Calculated properties

crystal; space group; system; functional; result
LaZnIn3; I4mm; -; r2SCAN meta-GGA; "highest Γ-point phonon frequency without LO–TO splitting 215 cm-1; wavenumber of the softest optical phonon 12 cm-1; La vibrational wavenumber (in phase with its own images) 71 cm-1"
Hf2NiH2; I4/mmm, No. 139; -; r2SCAN meta-GGA; "highest Γ-point phonon frequency without LO–TO splitting 1233 cm-1; wavenumber of the softest optical phonon 96 cm-1; H vibrational wavenumber (in phase with its own images) 1180 cm-1"
CsBa4Nb3O12; R-3m, No. 166; window: 120 400; r2SCAN meta-GGA; highest Γ-point phonon frequency without LO–TO splitting 886 cm-1
Li7PbSi2; Cmmm, No. 65; -; r2SCAN meta-GGA; "highest Γ-point phonon frequency without LO–TO splitting 418 cm-1; wavenumber of the softest optical phonon 68 cm-1; root-mean-square vibrational frequency 276 cm-1"
RaNiO3; P63/mmc, No. 194; -; r2SCAN+U; "highest Γ-point phonon frequency without LO–TO splitting 635 cm-1; differential Raman cross-section per unit volume of the most intense peak above 50 cm⁻¹ 1656.0 10⁻⁹ per cm and steradian; differential Raman cross-section per unit volume summed over all non-LO lines above 50 cm⁻¹ 3377.9 10⁻⁹ per cm and steradian; area of the strongest Raman peak normalized to the total area above 50 cm⁻¹ (LO phonons omitted) 49 %"
LiTi2Al5; P4/mmm; -; r2SCAN meta-GGA; "highest Γ-point phonon frequency without LO–TO splitting 464 cm-1; wavenumber of the softest optical phonon 190 cm-1; root-mean-square vibrational frequency 293 cm-1"
perovskite LiNiH3; -; -; r2SCAN meta-GGA; "highest Γ-point phonon frequency without LO–TO splitting 1741 cm-1; wavenumber of the softest optical phonon 220 cm-1; H vibrational wavenumber (in phase with its own images) 1157 cm-1"
V4OsSi3; P-4m2, No. 115; -; r2SCAN meta-GGA; "highest Γ-point phonon frequency without LO–TO splitting 510 cm-1; wavenumber of the softest optical phonon 109 cm-1; root-mean-square vibrational frequency 261 cm-1"
NaLuRuH6; F-43m, No. 216; -; r2SCAN meta-GGA; "highest Γ-point phonon frequency without LO–TO splitting 1918 cm-1; wavenumber of the most intense Raman band 838 cm-1; differential Raman cross-section per unit volume of the most intense peak above 50 cm⁻¹ 1326.7 10⁻⁹ per cm and steradian; differential Raman cross-section per unit volume summed over all non-LO lines above 50 cm⁻¹ 3214.6 10⁻⁹ per cm and steradian; area of the strongest Raman peak normalized to the total area above 50 cm⁻¹ (LO phonons omitted) 41 %"
KIn(CO3)2; R-3, No. 148; -; r2SCAN meta-GGA; "highest Γ-point phonon frequency without LO–TO splitting 1413 cm-1; Raman shift of the strongest line from 120 to 400 cm⁻¹ 343 cm-1; Raman scattering efficiency of the strongest peak in the 120–400 cm⁻¹ range 102.9 10⁻⁹ per cm and steradian; total Raman efficiency S_tot in the 120–400 cm⁻¹ window without LO lines 154.1 10⁻⁹ per cm and steradian; area of the most intense Raman band in the 120–400 cm⁻¹ range as a percentage of the full-spectrum area 55 %"
Na2TaNbO6; R3; -; r2SCAN+rVV10; "highest Γ-point phonon frequency without LO–TO splitting 939 cm-1; Raman shift of the strongest line from 120 to 400 cm⁻¹ 179 cm-1; Raman scattering efficiency of the strongest peak in the 120–400 cm⁻¹ range 1645.9 10⁻⁹ per cm and steradian; total Raman efficiency S_tot in the 120–400 cm⁻¹ window without LO lines 4303.0 10⁻⁹ per cm and steradian; area of the most intense Raman band in the 120–400 cm⁻¹ range as a percentage of the full-spectrum area 24 %"
TeOF2; Cmcm, No. 63; -; r2SCAN meta-GGA; "highest Γ-point phonon frequency without LO–TO splitting 685 cm-1; Raman shift of the strongest line from 120 to 400 cm⁻¹ 213 cm-1; Raman scattering efficiency of the strongest peak in the 120–400 cm⁻¹ range 382.9 10⁻⁹ per cm and steradian; total Raman efficiency S_tot in the 120–400 cm⁻¹ window without LO lines 646.5 10⁻⁹ per cm and steradian; area of the most intense Raman band in the 120–400 cm⁻¹ range as a percentage of the full-spectrum area 35 %"